Simulation summary

compound  space group  method  remark  result
TlBaO2I  Cmcm  HSE06  -  computed least direct gap 2.43 eV; density 6.16 g/cm³
YGeTe3  R-3  r2SCAN+rVV10  -  net magnetic moment 0.0 μB/atom
YNi2Al5  Immm  PBE  -  net magnetic moment 0.0 μB/atom
Ni2Sb3Te  R-3  r2SCAN  -  volume 21 Å³/atom
LiBaMg3 intermetallic  C2  r2SCAN  -  formation energy -0.1 eV/atom
potassium copper vanadium sulfide (KCu2VS4)  Ama2  r2SCAN  -  density 3.24 g/cm³; energy above competing phases -9 meV/atom; cohesive energy 4.11 eV/atom
Mn3AsBr3  Pm-3m  r2SCAN+U  -  volume 24 Å³/atom
Ba2Bi2O2Se3  C2/m  r2SCAN+rVV10  -  shear modulus 25 GPa; Young's modulus 63 GPa
TlFeCl3F  Pm  HSE06  -  computed least direct gap 3.29 eV; density 3.52 g/cm³
gold gallium oxide (AuGaO2)  R-3m  r2SCAN+rVV10  -  net magnetic moment 0.0 μB/atom
potassium silver barium telluride (KAgBa3Te3)  P4/mmm  r2SCAN+rVV10  -  volume 42 Å³/atom
erbium chloride (ErCl3)  Pnma  r2SCAN  4f moments left out  net magnetic moment 0.0 μB/atom
orthorhombic calcium hafnate  Pnma  r2SCANh  -  computed least direct gap 5.94 eV; computed band gap with spin-orbit coupling 5.88 eV; density 7.00 g/cm³; energy above competing phases -38 meV/atom
Cs3TlAt2I2  Fm-3m  HSEsol  -  volume 45 Å³/atom
barium hafnium selenide (Ba2HfSe4)  I4/mmm  r2SCAN  -  bulk modulus 52 GPa
Ti2Ni2In  P4/mbm  PBE  -  volume 15 Å³/atom
RbOH·2H2O  Pmm2  r2SCAN+rVV10  -  density 2.76 g/cm³; energy above competing phases 52 meV/atom; cohesive energy 3.55 eV/atom
Mn2GeO6  Cmmm  r2SCAN+U  -  net magnetic moment 0.0 μB/atom
sodium carbide (NaC7)  P2/m  r2SCAN+rVV10  -  volume 10 Å³/atom
barium arsenide (Ba3As2)  P-3m1  PBE  -  volume 38 Å³/atom
beryllium molybdate (BeMoO4)  P3121  r2SCAN+U  -  bulk modulus 16 GPa
thallium actinium telluride (TlAcTe2)  R-3m  optB88-vdW  -  volume 40 Å³/atom
β-dicalcium silicate  -  r2SCAN  -  net magnetic moment 0.0 μB/atom
Al2SiCN2  P3m1  r2SCAN  -  formation energy -1.1 eV/atom